unpassivated silicon (100) in the p(2×2) tilted-dimer structure, C atom (in C4F6, which has no bond to the surface; bonded to F and 2 C; one of 2 alike) of reacted octafluorocyclobutane (split into C4F6 (with no bond to the surface) and 2 × F (on Si)), surface coverage 0.85 nm⁻²
functional: PBEsol ΔSCF on r2SCAN+rVV10 geometries
remark: its lab check passed, but had no case like this; other products may be lower; less sure, as electrons probably drifted into a level that the hole pulls down
BE(C 1s) relative to E_vac of the surface prior to adsorption (single-line experimental calibration): 293.42 eV

clean Cu(111), C atom (bonded to 3 H and C) of intact adsorbed MeCHO, surface coverage 1.14 nm⁻²
functional: r2SCAN ΔSCF on r2SCAN+rVV10 geometries
remark: the hole is probably overscreened in this small cell; a charge-transfer final state, so the main line may lie higher
C 1s core-level binding energy relative to EF (calibrated against one experimental peak): 286.03 eV